Calculated properties

ZrTiMn4 (R3m), (11-23) surface by r2SCAN → surface energy per unit area 1.9 J/m^2
tetragonal Mn4BaAs2Te2 (I4/mmm) by HSE06 → calculated smallest direct gap 1.31 eV, calculated E_gap with SO coupling 1.21 eV